Simulation summary

zinc silicon nitride (ZnSiN2) (No. 160) by PBE -> hole mass (harmonic mean over directions) 0.597 m_e
zirconium oxide sulfide (ZrOS) (No. 198) by LDA -> hole mass (harmonic mean over directions) 0.616 m_e
CdInGaTe4 (I-4) by RPBE -> hole mass (harmonic mean over directions) 0.203 m_e
InBPSb (R3m) by PBE+rVV10L -> hole mass (harmonic mean over directions) 0.137 m_e
Ga2InP3 (No. 156) by PBEsol -> hole mass (harmonic mean over directions) 0.195 m_e
wurtzite BeTe (P63mc) by PBE -> hole mass (harmonic mean over directions) 0.341 m_e
calcium dichloride (CaCl2) (No. 225) by optB88-vdW -> hole mass (harmonic mean over directions) 0.937 m_e
wurtzite zinc telluride, under 4.5 GPa by GLLB-SC -> hole mass (harmonic mean over directions) 0.282 m_e; vs measured: ZnTe (phase not stated) at ambient pressure: hole mass 0.6 m_e (directional geometric average mass)